{"compound": "unsupported (110) nanosheet comprising 8 cationic layers of m-Hf0.5Zr0.5O2 (P21/c)", "system": "interleaved Hf and Zr planes, top and bottom surfaces each with 1 HCl adsorbed per 38 Å² cell", "method": "r2SCAN+rVV10", "remark": "not checked against measurements; sensitive to the arrangement of H", "mean bond length of Cl bound to 1 cation (at the face with the lower vacuum level) [Å]": 2.40, "mean Bader charge of Cl bound to 1 cation (at the face with the lower vacuum level) [e]": -0.69, "average bond length d_avg of O coordinated to 3 metal atoms at the surface with lower E_vac [Å]": 2.09, "average Bader charge of O bonded to 3 cations at the surface with the lower vacuum level [e]": -1.29, "⟨d(OH–cation)⟩ for OH shared by 2 cations (lower-vacuum-level surface) [Å]": 2.17, "mean Bader charge on OH coordinated to 2 cations on the lower-vacuum-level side [e]": -0.69}